vacancy-ordered double perovskite rubidium hexachlorostannate (Fm3̄m), ε_[110] = +3%, uniaxial / AM05 / strain-induced change in total energy 1.072 meV per atom / uniaxial stress σ (positive in tension) 0.358 GPa
SrPbTi2O6 (P4/mmm), -3% uniaxial strain along [001], other dimensions held / PBE / strain-induced change in total energy 11.67 meV per atom / uniaxial stress σ (positive in tension) -10.50 GPa
lonsdaleite germanium, (0001)-plane biaxial strain: -2.4% / PBEsol / strain-induced change in total energy 15.01 meV per atom / average in-plane stress (tensile positive) -4.457 GPa
trigonal BaSrCaMgSi₂O₈ (P3m1), uniaxial strain ∥ [0001]: +3%, transverse dimensions constant / rigid-ion Morse (force field) / strain-induced change in total energy 7.616 meV per atom / uniaxial stress σ (positive in tension) 5.822 GPa
orthorhombic Cu₃TaAs₂I₂ (Cmm2), (010)-plane biaxial strain: +0.75% / PET-MAD-S 1.6 (machine-learned potential) / strain-induced change in total energy 0.569 meV per atom / average in-plane stress (tensile positive) 0.459 GPa
zinc-blende GaN (F-43m), +2.25% uniaxial strain along [001] / MACE-MPA-0 (machine-learned potential) / strain-induced change in total energy 2.728 meV per atom / uniaxial stress σ (positive in tension) 3.490 GPa
LiAsO3 (R-3c), +1.5% biaxial strain in the (0001) plane, other dimensions held / PBEsol / strain-induced change in total energy 1.696 meV per atom / average in-plane stress (tensile positive) 2.096 GPa
orthorhombic Ti₃MoN₂ (Imm2), (100)-plane biaxial strain: -3% / r2SCAN (remark: doubtful) / strain-induced change in total energy 15.32 meV per atom